Calculated properties

r2SCAN run on sapphire (Al2O3), germanium–fluorine defect pair (Ge_Al–F_O), charge 0 finished: net Bader charge of one aluminum atom located 2.6 Å from the centre of the defect = 2.52 e, net Bader charge of one oxygen atom located 2.8 Å from the centre of the defect = -1.68 e, net Bader charge of one oxygen atom located 3.0 Å from the centre of the defect = -1.68 e, net Bader charge of one oxygen atom located 3.1 Å from the centre of the defect = -1.59 e, net Bader charge of one oxygen atom located 3.2 Å from the centre of the defect = -1.67 e, net Bader charge of one oxygen atom located 3.3 Å from the centre of the defect = -1.67 e